Calculated properties

With r2SCAN, we obtain for chalcopyrite As$_{2}$SnZn(110) (10.3 Å film) an average nearest-neighbor distance ⟨d$_{NN}$⟩ of 2.491 Å, a z$_{max}$ − z$_{min}$ of the slab's atomic positions of 8.890 Å and a closest atom–atom distance of 2.415 Å. With PBEsol, we obtain for the (010) surface plane of Li$_{2}$AgCl$_{3}$ (lithium silver chloride) in Immm, #71 (10.5 Å film) an IP of 5.82 eV.